Computed values

PBE run on Ge3N4 (germanium(IV) nitride) (space group No. 220), neutral Ge vacancy, 28-atom supercell, Ge-rich conditions finished: formation energy E_f = 7.5 eV
vdW-DF-cx run on C2SiTa (space group No. 156), neutral C-on-Si antisite, 36-atom simulation cell, with respect to the elemental phases (remark: doubtful: it includes the strain energy of another functional's geometry) finished: formation energy E_f = 4.2 eV